{"formula": "CrN₂Ta", "sg": "P6₃/mmc", "xc": "r2SCAN", "density [g/cm³]": 11.05, "atomization energy per atom [eV/atom]": 6.33, "total density of states (TDOS) at EF [per eV per atom]": 0.061}